First-principles data

As2Sb2Te2Se (P2_1/m) by rVV10 → average bond length from Te to its 6 closest atoms 3.193 Å, average bond length from Se to its 6 closest atoms 3.147 Å
ordered BiAsSe2Te0.5S0.5 (P2/m) by rev-vdW-DF2 → average bond length from Te to its 6 closest atoms 3.080 Å, average bond length from S to its 6 closest atoms 2.961 Å
Ca6SeTe4S (C2/m) by r²SCAN → average bond length from Te to its 6 closest atoms 3.155 Å, average bond length from S to its 6 closest atoms 2.979 Å
Ca3Y3P3TeS2 (Cm) by HSE → average bond length from Te to its 6 closest atoms 3.063 Å, average bond length from S to its 6 closest atoms 2.938 Å